{"formula": "Ge(110) surface with each topmost Ge atom bonded to one H atom", "case": "etch step (*Ge)Ge(OH)3 + H2O(g) + NH3(g) → *GeH + Ge(OH)4(g) + NH3(g) (H2O breaking the last Ge-Ge back bond, with NH3 as the proton's relay; once the site has reacted with 2 H2O), cell area 1.36 nm²", "xc": "r2SCAN+rVV10", "remark": "its k-points omit Γ, so the gap may be too wide; may include the relief of strain in an etched pit", "computed band gap E_g of the thin slab after reaction (surface states included, any gas-phase product removed) [eV]": 2.18}
{"formula": "Si(001)-(2×1):H at −3.0% in-plane strain", "case": "neutral In atom on Si's site, cell area 2.22 nm²", "xc": "HSE06-D3(BJ)//r2SCAN+rVV10", "remark": "its k-points omit Γ, so the gap may be too wide", "computed gap of the thin slab with its surface states (with In in the top atomic layer, without that site's H) [eV]": 1.45, "highest occupied level of the slab (with In in the top atomic layer, without that site's H, relative to vacuum) [eV]": -4.93, "lowest unoccupied level of the slab (with In in the top atomic layer, without that site's H, relative to vacuum) [eV]": -3.48}
{"formula": "amorphous Si3N4 with 4.3 F and 4.3 NH per nm²", "case": "etch step (*N)3SiF + H(g) → (*N)2SiHF + *N• (H• breaking the Si-N back bond, from the Si side), at a site with one Si that starts bonded to F at 1.58, N at 1.73, N at 1.77 and N at 1.80 Å, whose 1.80 Å bond breaks, 1.16 nm² cell", "xc": "HSE06-D3(BJ)//r2SCAN+rVV10", "remark": "its edge-sharing tetrahedra may be unusually reactive; one patch of a glass that a learned potential made; one site of one small amorphous model; the surface is metastable, as it has a lower form", "computed energy gap E_g of the thin slab with its surface states after reaction, before product desorption [eV]": 1.92}
{"formula": "AlN(10-10), with one F on each top Al and one H on each top N", "case": "etch step *NH + HCl(g) → Cl (on 1 Al) + *NH-H (HCl splitting its H-Cl bond), 0.93 nm² cell", "xc": "HSE06-D3(BJ)//r2SCAN+rVV10", "remark": "the product has a lower form", "computed energy gap E_g of the thin slab with its surface states after reaction, before product desorption [eV]": 6.03}
{"formula": "wurtzite ZnO(10-10), fluorinated, F coverage 11.9 nm⁻²", "case": "etch step *ZnF + HF(g) → *ZnF-F + H (on 1 O), where F is shared with Zn and Zn (HF splitting its H-F bond), Zn site with starting neighbours O 1.88 Å, O 1.93 Å, O 1.99 Å, F 2.05 Å, cell area 1.34 nm²", "xc": "HSE06-D3(BJ)//r2SCAN+rVV10", "remark": "the surface is metastable, as it has a lower form", "computed band gap of the thin slab before the reaction step, including surface states [eV]": 3.03, "slab valence band maximum (VBM) including surface states, relative to vacuum, before reaction [eV]": -8.91, "slab LUMO energy vs. vacuum before the reaction step [eV]": -5.89, "computed energy gap E_g of the thin slab with its surface states after reaction, before product desorption [eV]": 2.97}
{"formula": "clean rutile GeO2(110) surface", "case": "etch step CH2F2(g) → CH2F (on 1 O) + F (on 1 Ge) (CH2F2 breaking its C-F bond), cell area 1.07 nm²", "xc": "HSE06-D3(BJ)//r2SCAN+rVV10", "remark": "sensitive to the slab's thickness", "computed band gap of the thin slab before the reaction step, including surface states [eV]": 3.49, "slab valence band maximum (VBM) including surface states, relative to vacuum, before reaction [eV]": -9.17, "slab LUMO energy vs. vacuum before the reaction step [eV]": -5.68, "computed E_g of the thin slab at the TS, surface states included [eV]": 3.55, "computed energy gap E_g of the thin slab with its surface states after reaction, before product desorption [eV]": 3.56}
{"formula": "H-terminated Si0.5Ge0.5(100)-(2×1) with one H per dimer atom", "case": "etch step (*Ge)(*Si)(*SiH)GeH + H2O(g) → (*Ge)(*Si)GeH(OH) + *SiH2 (H2O breaking the Ge-Si dimer bond), at the reacting Ge, whose initial neighbours H, Si, Si and Ge sit at 1.54, 2.40, 2.46 and 2.44 Å, with cleavage of the 2.46 Å bond, lateral cell area 1.22 nm²", "xc": "HSE06-D3(BJ)//r2SCAN+rVV10", "remark": "its k-points omit Γ, so the gap may be too wide; one random arrangement of the alloy", "computed band gap of the thin slab before the reaction step, including surface states [eV]": 2.07, "slab valence band maximum (VBM) including surface states, relative to vacuum, before reaction [eV]": -5.26, "slab LUMO energy vs. vacuum before the reaction step [eV]": -3.19, "computed E_g of the thin slab at the TS, surface states included [eV]": 2.00, "computed energy gap E_g of the thin slab with its surface states after reaction, before product desorption [eV]": 2.14}
{"formula": "(101) surface of α-cristobalite SiO2 with 4.9 Q³ silanols per nm²", "case": "reaction O-AlMeCl* + H2O → O-AlMe(OH)* + HCl (co-reactant's ligand exchange; following O-H* + AlMe2Cl → O-AlMeCl* + CH4; the grafted Al is bonded to one O and one OH of the surface), cell area 1.63 nm²", "xc": "HSE06-D3(BJ)//r2SCAN+rVV10", "computed thin-slab band gap including surface states before the reaction [eV]": 6.39, "highest occupied orbital energy E_HOMO of the unreacted slab (vacuum level at zero) [eV]": -7.99, "energy of the slab's lowest unoccupied state relative to the vacuum level before reaction [eV]": -1.60, "computed band gap of the thin slab after the reaction step (surface states included, any gas-phase product removed) [eV]": 6.41, "position of the slab's highest filled level on the vacuum scale following the reaction and release of any volatile product [eV]": -7.71, "E_LUMO − E_vac of the slab after reaction, with any gaseous byproduct removed [eV]": -1.30}
{"formula": "clean (110) facet of GaSb", "case": "etch step Br2(g) → 2 Br (each on 1 Ga) (Br2 breaking its Br-Br bond), cell area 1.58 nm²", "xc": "r2SCAN+rVV10", "remark": "its k-points omit Γ, so the gap may be too wide", "computed band gap of the thin slab before the reaction step, including surface states [eV]": 1.33, "computed energy gap E_g of the thin slab with its surface states after reaction, before product desorption [eV]": 0.16}
{"formula": "Si(110) surface with each topmost Si atom bonded to one H atom", "case": "etch step (*Si)(*SiH)SiH2 → the surface without it + SiH2(g) (SiH2 leaving; once the site has reacted with 1 H2), cell area 1.25 nm²", "xc": "HSE06-D3(BJ)//r2SCAN+rVV10", "remark": "its k-points omit Γ, so the gap may be too wide", "computed band gap of the thin slab before the reaction step, including surface states [eV]": 2.51, "slab valence band maximum (VBM) including surface states, relative to vacuum, before reaction [eV]": -5.56, "slab LUMO energy vs. vacuum before the reaction step [eV]": -3.05, "computed band gap E_g of the thin slab after reaction (surface states included, any gas-phase product removed) [eV]": 2.29, "highest occupied orbital energy ε_HOMO of the slab relative to E_vac (post-step, any volatile product removed) [eV]": -5.56, "vacuum-referenced energy of the slab's lowest unoccupied state after reaction and desorption of any volatile product [eV]": -3.27}
{"formula": "monoclinic ZrO2(001) hydroxylated to 7.5 bridging OH/nm²", "case": "reaction O-H* + WF6 → O-WF5* + HF (first ligand exchange), cell area 1.07 nm²", "xc": "HSE06-D3(BJ)//r2SCAN+rVV10", "computed thin-slab band gap including surface states before the reaction [eV]": 5.52, "highest occupied orbital energy E_HOMO of the unreacted slab (vacuum level at zero) [eV]": -7.86, "energy of the slab's lowest unoccupied state relative to the vacuum level before reaction [eV]": -2.35, "computed thin-slab E_g at the TS including surface states [eV]": 4.10, "computed band gap of the thin slab after the reaction step (surface states included, any gas-phase product removed) [eV]": 4.57, "position of the slab's highest filled level on the vacuum scale following the reaction and release of any volatile product [eV]": -8.81}
{"formula": "bare TiO2 anatase (101)", "case": "reaction AlMe2(OiPr) → AlMe(OiPr)* + Me* (dissociative adsorption), cell area 1.16 nm²", "xc": "HSE06-D3(BJ)//r2SCAN+rVV10", "computed thin-slab band gap including surface states before the reaction [eV]": 4.04, "highest occupied orbital energy E_HOMO of the unreacted slab (vacuum level at zero) [eV]": -8.58, "energy of the slab's lowest unoccupied state relative to the vacuum level before reaction [eV]": -4.54, "computed thin-slab E_g at the TS including surface states [eV]": 2.99, "computed band gap E_g of the thin slab with its surface states in the product-adsorbed configuration [eV]": 2.81}